crystal & symmetry & theory & result & measured \\
\hline
Cd14GeTe16 & No. 25 & r2SCAN meta-GGA & electronic contribution to the dielectric constant 8.14 & - \\
Cd2ScTaO6 & P21/c & HSE06 hybrid DFT & calculated lowest direct bandgap 4.23 eV & - \\
HgSb2O6 & No. 162 & r2SCAN+rVV10 & formation energy ΔEcp relative to the most competing phases 0 meV atom⁻¹ & - \\
ZnGa2SnN4 & No. 31 & r2SCAN+rVV10 & atomic volume 12.3 Å3/atom & - \\
Tl2CuVSe4 & No. 13 & DD-r2SCANH with spin-orbit coupling & lowest direct band-to-band transition energy minus band gap in DD-r2SCANH 0.26 eV & - \\
NaGdIn11Al3F24 & No. 65 & HSE06 hybrid DFT & calculated band gap Eg 3.03 eV & - \\
Cu2Sc2O5 & Pna21 & r2SCAN meta-GGA & ρ 4.89 g/cm^3; formation energy ΔEcp relative to the most competing phases 40 meV atom⁻¹; cohesive energy per atom 5.78 eV atom⁻¹ & - \\
W42Tc6Si11 & No. 25 & r2SCAN meta-GGA & specific surface energy of the easiest face in its most favourable termination 2.41 J/m2; work function of the most stable termination of the lowest-energy surface 4.49 eV; silicon share of the lowest-energy facet viewed down the surface normal 71 % & - \\
Zr3NbAs4 & No. 221 & r2SCAN meta-GGA & calculated band gap Eg 0.00 eV & - \\
HfN & No. 194 & r2SCAN meta-GGA & ρ 13.55 g/cm^3; cohesive energy per atom 7.34 eV atom⁻¹; DOS at the Fermi level 0.167 per eV per atom & HfN (Fm-3m): density 14 g/cm³ (theoretical density); HfN (NaCl type, Fm-3m): cohesive energy 7.99 eV per atom \\
AcAl2 & No. 141 & r2SCAN meta-GGA & Fermi velocity (RMS average) 4.76 10⁵ m/s; plasma energy along the a direction 3.65 eV; plasma frequency along the b axis 3.65 eV; intraband plasma frequency for c-axis polarisation 3.63 eV & - \\
double perovskite NaBa2IO6 & - & HSE06 hybrid DFT & calculated lowest direct bandgap 4.52 eV; calculated energy gap including spin-orbit interaction 4.52 eV & - \\